{"formula": "trigonal SiGe", "sg": "P3m1, no. 156", "xc": "optB88-vdW", "computed smallest direct gap [eV]": 1.012}
{"formula": "triclinic AgLiCO3", "sg": "P1, no. 1", "case": "P1-ordered, unlike-pair fraction 67%", "xc": "PBE+D3", "remark": "doubtful: it includes the strain energy of another functional's geometry", "formation energy [eV per atom]": -1.3}
{"formula": "HfZrTaO6", "sg": "P3m1", "xc": "DFT-PBE", "volume [Å³ per atom]": 11}
{"formula": "tetragonal Ge5As3", "sg": "P4/mmm, no. 123", "case": "P4/mmm-ordered, unlike-pair fraction 58%", "xc": "DFT-PBE", "volume [Å³ per atom]": 20}